Simulation summary

SrAu2In5 (No. 12) | PBEsol | lowest ω_opt(Γ) (< 0 if imaginary) 31.56 1/cm
Mn3Pt2 (No. 123), +2% uniaxial strain along [100] | r2SCAN (remark: not the ground state; doubtful) | lowest ω_opt(Γ) (< 0 if imaginary) 52.16 1/cm
WMoRu2 (I4/mmm) | PBEsol | lowest ω_opt(Γ) (< 0 if imaginary) 130.0 1/cm | basal-plane ρ_e-ph at 300 K 12.59 μΩ·cm | ρ_c (phonon-limited, 300 K) 15.07 μΩ·cm | electron-phonon coupling constant λ 0.911 | electron mean free path λ (300 K) 4.121 nm
LiSc2NbO6 (No. 146) | PBEsol0+SOC | lowest ω_opt(Γ) (< 0 if imaginary) 167.6 1/cm
In2TiO5 (Cmcm) | PET-OMat-S (machine-learned potential) | lowest ω_opt(Γ) (< 0 if imaginary) 80.52 1/cm | direction-averaged lattice contribution to the thermal conductivity at 300 K 3.454 W/(m·K) | average lattice thermal conductivity of the isotopically pure crystal at 300 K 3.456 W/(m·K)
TlGaSSe (No. 186), +3.6% biaxial strain in the (0001) plane | PET-MAD-S 1.6+D3(BJ) (machine-learned potential) | lowest ω_opt(Γ) (< 0 if imaginary) 18.90 1/cm
CdAlNO (No. 26) | r2SCAN+D3(BJ)-ATM | lowest ω_opt(Γ) (< 0 if imaginary) 70.53 1/cm | mean high-frequency relative permittivity 4.723 | zero-frequency electronic refractive index (directional average) 2.173
HfSnSi2CGe3 (No. 8) | r2SCAN | lowest ω_opt(Γ) (< 0 if imaginary) 48.77 1/cm
C3IN (P21/m), at 3 GPa | rVV10 | lowest ω_opt(Γ) (< 0 if imaginary) 52.31 1/cm
HgMgSe2 (No. 26), +3.6% biaxial strain in the (001) plane | HSE06 | lowest ω_opt(Γ) (< 0 if imaginary) 24.46 1/cm
Si2CGe (No. 42), -0.8% uniaxial strain along [001] | PBEsol | lowest ω_opt(Γ) (< 0 if imaginary) 148.3 1/cm
KAuH2 (R-3m) | LDA (remark: doubtful: it relaxed to a cell whose proportions differ from the given one's by over 8%) | lowest ω_opt(Γ) (< 0 if imaginary) 115.2 1/cm